1. gas-phase ligand exchange Hf(N(CH3)2)3Cp + Al(CH3)3 → Hf(N(CH3)2)2(CH3)Cp + Al(N(CH3)2)(CH3)2: PBE0-D3(BJ)//ωB97X-D3(BJ) (remark: not checked against measurements; the saddle lies below the separated products; part of the path wasn't followed, so the barrier may be higher) transition-state enthalpy at 298 K (relative to the separated reactants, singlet path) -17.5 kJ/mol
2. NH3(ads) → NH2(ads) + H(ads) on Ru(10-15) with 0.6 nm⁻² of preadsorbed para-cymene, 1.69 nm² cell, cymene: p-cymene: rev-vdW-DF2 (remark: this method missed its lab check on clean surfaces' barriers; the barrier may be too high, as the path starts above the reactants' lowest state; the search may have missed a lower arrangement of the layer) activation barrier from the adsorbed reactant 0.86 eV, reverse activation barrier from the separately adsorbed products 1.61 eV
3. single Zn-for-Si substitution 1.6 Å under the mixed Ni–Si termination of NiSi(010), axes chosen so that b < a < c: RPBE on rescaled rev-vdW-DF2 geometries (remark: the same calculation in rev-vdW-DF2 missed its lab check on pure metals) substitution energy (Zn taken from solid Zn, Si returned to solid Si) 0.82 eV, segregation energy (from the like site 5.0 Å deep, negative if this site is favored) 0.14 eV
4. cluster of 4 Re atoms on a MoTe2 monolayer, most stable structure located, not reacted with the substrate: HSE06+D3(BJ)//r2SCAN+rVV10 (remark: the same calculation in r2SCAN+rVV10 missed its lab check; an atom lies within the surface; includes the cost of raising sunken adatoms to the surface; rests on an intact structure that is metastable against reacting with the surface) binding energy per atom against isolated adatoms (positive if bound) -1.25 eV
5. zincblende gallium monophosphide, P vacancy defect paired with a H interstitial defect, charge +2, atom: P with 4 Ga at 2.30 to 2.41 Å, 3.9 Å from the defect: r2SCAN ΔSCF (remark: such values missed their lab check, which had only other elements; one k-point can split like atoms by about 0.3 eV) core-level P 2p binding-energy shift (relative to the perfect crystal) 0.74 eV, initial-state part of the P 2p shift (relative to the perfect crystal) 0.76 eV, final-state (screening) part of the P 2p shift (relative to the perfect crystal) -0.02 eV
6. monoclinic zirconium oxide, Sc substituting for Zr paired with Ti substituting for Zr, charge 0, spin 1/2, about C1 symmetry, nucleus: Zr with 7 O at 2.04 to 2.26 Å, 2.18 Å from the atom with the most spin: PBEsol on HSE06 geometries (remark: a lower, rearranged state exists) quadrupole coupling eQVzz/h of ⁹¹Zr 10.7 MHz, net spin on the atom (in its Voronoi cell) -0.011 electrons
7. monolayer of NbOI2-type NbOFCl (Cl and F on alternate bridges, with the metals paired across Cl), in a form with the cell's two metals shifted opposite ways, on the polar form's lattice: PBEsol (remark: not checked against measurements) energy relative to the polar form -4.33 meV per 8-atom cell
8. tetragonal P42/nmc ZrO2 with Si and Sn substituting 6.25% and 6.25% of the cations, respectively, fully relaxed, single Zr28Si2Sn2O64 SQS: r2SCAN (remark: the same calculation in r2SCAN+rVV10 missed its lab check; the monoclinic phase is strongly distorted; a more distorted form of the stress-free monoclinic phase is lower) energy relative to the monoclinic phase -24.7 meV per formula unit
9. the aqueous cleavage of the Si-N bond of Si(NHSiH3)F2-NHSiH3 (a cluster model of silicon nitride) by HF, 3 further explicit waters, etchant at 1 mol/L, associative path: ωB97M-V/C-PCM//B3LYP-D4 (remark: this method missed its lab check) Gibbs energy of the third transition state relative to the separated reactants (Si-O forms, 25 °C) 11.1 kJ/mol, Gibbs energy of the third intermediate relative to the separated reactants (adduct, 25 °C) -0.8 kJ/mol
10. amorphous HfO2 on amorphous In3GaZn2O8, In atom (bonded to 5 O at 2.04 to 2.34 Å; 2.2 Å from the defect's centre; 3.1 Å into the amorphous In3GaZn2O8 from the interface) at an O vacancy (charge +2; 4.0 Å into the amorphous In3GaZn2O8 from the interface) in a stack: PBEsol ΔSCF on HSE06 geometries (remark: atoms' shifts narrowly missed their lab check; one small model of the interface; atoms move off their sites; the defect has rebonded away from its first site) core-level In 3d binding-energy shift (relative to the mean line inside the amorphous In3GaZn2O8 without the defect) 0.74 eV, initial-state part of the In 3d shift (relative to the mean line inside the amorphous In3GaZn2O8 without the defect) 0.79 eV, final-state (screening) part of the In 3d shift (relative to the mean line inside the amorphous In3GaZn2O8 without the defect) -0.05 eV
11. entrance-channel complex of the gas-phase Sn(NH2)Cl3 + NH3 → Sn(NH2)2Cl2 + HCl protolysis, singlet state: PBE0-D3(BJ)//ωB97X-D3(BJ) (remark: not checked against measurements) enthalpy at 298 K relative to the separated reactants -56.8 kJ/mol
12. C on O's site with added H near the interface of amorphous SiO2 on amorphous InGaZnO4, 6.4 Å into the amorphous InGaZnO4 from interface 2: HSE06 (remark: one site in one model; the glass itself may hold the carrier; includes a wider rearrangement of the stack; an unsure charge correction; its depth differs with its charge; this method missed its lab check) transition level above valence band of amorphous InGaZnO4 (+7/+5) 2.23 eV
13. α-cristobalite SiO2(101) surface with 4.9 single silanol groups per nm², band of the rock of CH2 bonded to two C (mixed with the C-C stretch of CH2 bonded to two C; the 3rd highest in wavenumber of 5 such; one mode per cell) at the reacting site after the step O-H* + Ir(EtCp)(cod) → O-Ir(cod)* + EtCpH (cod = 1,5-cyclooctadiene), cell covering 1.6 square nanometres: PBEsol (remark: such values missed their lab check in r2SCAN+rVV10; another conformer than in r2SCAN+rVV10; the product may have lower forms) harmonic wavenumber 796 cm-1
14. amorphous In-Zn-O with In:Zn = 1:1, Zn atom (bonded to 4 O; 3.48 Å from the defect) at an O vacancy (charge 0; the missing O was bonded to 1 In and 2 Zn; nearest metals Zn at 1.4 Å, Zn at 1.7 Å, In at 1.9 Å, Zn at 3.4 Å and Zn at 3.5 Å): r2SCAN (remark: not checked against measurements; a learned potential made the glass; with the core hole its sign may differ) initial-state Zn 1s binding-energy shift (relative to its element's mean in the defect-free film) -0.32 eV, initial-state Zn 1s binding-energy shift (relative to the same atom without the defect) 0.02 eV
15. β-ZrF4(100) with one extra ZrF4 unit, reaction Zr* + 4 F* + 4 HBr(g) → ZrBr4(g) + 4 HF(g) at the added Zr atom (originally bonded to 6 F), simulation cell with a 1.54 nm² cross-section parallel to the surface: ωB97M-V//r2SCAN+rVV10 (remark: r2SCAN+rVV10 missed its lab check on which materials etch) overall reaction energy per atom removed 2.89 eV
16. GaN(10-10) terminated by one NH2 per top Ga and one H per top N, after NH2→F substitution of 4.1 per nm², reaction NH2(surface) + 1/2 F2(g) → F(surface) + 1/2 N2(g) + H2(g), simulation cell with a 0.99 nm² cross-section parallel to the surface: rev-vdW-DF2//r2SCAN+rVV10 (remark: not checked against measurements) mean reaction energy (from zero up to this coverage) -2.67 eV
17. GaAlSb2 [P-4m2], interstitial Mg, an ordered alloy: HSE06 (remark: a further charge may be stable; a lower state may be missing; the guest may have taken a host atom's site; this method missed its lab check) lowest stable charge 0.00 e
18. bare m-ZrO2(-111) surface, reaction Zr(CF3COO)3* + CF3COOH(g) → Zr(CF3COO)4* + H* (on O) at a top Zr atom (originally bonded to 6 O), simulation cell with a 1.33 nm² cross-section parallel to the surface: ωB97M-V//r2SCAN+rVV10 (remark: not checked against measurements; a state may be metastable) reaction energy of the ligand's uptake -1.32 eV
19. amorphous Ga-Zn oxide (Ga:Zn = 1:1), O atom (bonded to 1 Ga and 2 Zn at 1.90 to 1.91 Å), defect-free, quenched sample 8: HSE06 on r2SCAN geometries (remark: such values missed their lab check; a learned potential made the glass) quadrupole coupling C_Q of ¹⁷O 4.52 MHz
20. gaseous TiH3I: ωB97X-D3(BJ) dipole moment 0.42 D
21. gaseous FeH2(CO)2, name: dicarbonyldihydridoiron: binary-encounter-Bethe (BEB) theory on G0W0 levels//ωB97X-D3(BJ) (remark: not checked against measurements) total electron-impact ionization cross section at 70 eV 10.6 Å², total electron-impact ionization cross section at 100 eV 10.8 Å², total electron-impact ionization cross section at 200 eV 9.35 Å², total electron-impact ionization cross section at 500 eV 6.00 Å², total electron-impact ionization cross section at 1000 eV 3.79 Å²
22. cubic yttrium(III) oxide, Zr substituting for Y, yttrium site having 6 oxygen neighbours, mean distance 2.28 Å, excess of spin-up over spin-down worth 0 μB at charge +1 and 1 μB at charge 0, charge +1 relaxed to a metastable form: r2SCAN + one-dimensional multiphonon theory with HSE06 coupling (remark: from an extrapolated curve; such values missed their lab check badly, and real capture can be far faster) direct multiphonon capture cross-section at 300 K (electron capture at charge +1) 1.1e-14 cm²
23. silicon carbodiimide nitride [Aea2], Pt interstitial defect: r2SCAN with HSE06 band edges (remark: a lower state may be missing; spin-orbit coupling matters here, and is left out; less sure for a partly filled d or f shell; a charge may not be stable; an unsure finite-size correction; the carriers may be the host's own; the host's gap may be too narrow) transition level above valence band (-2/-3) 5.67 eV, transition level below conduction band (-2/-3) 0.10 eV
24. molybdenum hemicarbide [Pbcn], B hopping between interstitial positions: RPBE on rescaled r2SCAN geometries (remark: not checked against measurements) migration barrier for diffusion in three dimensions (without zero-point energy) 2.72 eV, migration barrier for diffusion in three dimensions (with zero-point energy from r2SCAN) 2.70 eV
25. Al0.25Ga0.75N/Si3N4 heterostructure formed on the polar surfaces of Al0.25Ga0.75N, Si atom (bonded to 3 N at 1.72 to 1.82 Å; 1.7 Å from the defect's centre; 0.8 Å into the amorphous Si3N4 from the interface at the N face (000-1) of Al0.25Ga0.75N) at an N vacancy (charge +1; 0.8 Å into the Al0.25Ga0.75N from the interface at the N face (000-1) of Al0.25Ga0.75N) in a stack: HSE06 ΔSCF (remark: atoms' shifts narrowly missed their lab check; one small model of the interface; the frozen core made Si's shifts 12% too large in test molecules) core-level Si 2p binding-energy shift (relative to the same atom without the defect) 0.13 eV
26. gaseous SnMe(NH2)2, name: diamido(methyl)tin: binary-encounter-Bethe (BEB) theory on G0W0 levels//ωB97X-D3(BJ) (remark: this method missed its lab check) peak total electron-impact ionization cross section 13.6 Å²
27. hydroxylated (-111)-oriented monoclinic HfO2 surface with 2.3 × 10¹⁴ terminal and 2.3 × 10¹⁴ bridging OH per cm², band of the rock of CH3 bonded to S (2 modes per cell) at the reacting site after the step OH* + MeSO3H → O3SMe* + H2O, cell covering 1.3 square nanometres: rev-vdW-DF2 (remark: such values missed their lab check in r2SCAN+rVV10; the product may have lower forms) harmonic wavenumber (intensity-weighted mean) 947 cm-1
28. diamond cubic Si [Fd-3m], Sb on Si's site next to Te on Si's site, net spin 0 μB at charge +1 and 1 μB at charge 0: HSE06 (remark: it has rearranged away from the named sites; depends on the cell's size; from an extrapolated curve; such barriers missed their lab check, and real ones can be far lower) classical capture barrier from the configuration-coordinate curves (electron capture at charge +1) 0.02 eV
29. ZrSiO4 in the amorphous state, one Ar atom, static, min.-energy site, 1 cell, d(center–nearest atom) = 2.42 Å in pristine glass, min. contact d(Ar···O) = 2.74 Å: r2SCAN+rVV10 (remark: a learned potential made the glass) Bader charge of Ar -0.01 e, largest displacement of an atom of the glass 0.34 Å, strain energy of the glass 0.16 eV
30. HBr on the clean W-terminated WC(0001) surface, molecularly adsorbed at 1.14 per nm²: RPBE (remark: at best metastable, as a reacted form is lower in r2SCAN+rVV10) shortest bond from adsorbate Br to surface W 2.89 Å
31. a free-standing (001) film of 10 cation layers cut from α-PbO2-type (Pbcn) SnO2, indexed on a 4.7 × 5.7 × 5.2 Å cell, bare: r2SCAN+rVV10 (remark: not checked against measurements) mean cation Bader charge in cation layer 1 (counted from the surface, mean of both faces) 2.47 e, mean cation Bader charge in cation layer 2 (counted from the surface, mean of both faces) 2.59 e, mean cation Bader charge in cation layer 3 (counted from the surface, mean of both faces) 2.59 e, mean cation Bader charge in cation layer 4 (counted from the surface, mean of both faces) 2.59 e, mean cation Bader charge in cation layer 5 (counted from the surface, mean of both faces) 2.59 e
32. bare (001) surface of monoclinic WO3, band of the symmetric Hf-Cl stretch of Cl bonded to Hf (one mode per cell) at the reacting site after the step HfCl4 → HfCl3* + Cl*, cell covering 1.1 square nanometres: PBEsol (remark: not checked against measurements; the product may have lower forms; less sure, as it couples to atoms that were held; rough, from few k-points) infrared intensity (per cell, summed over both in-plane directions) 8.3 km/mol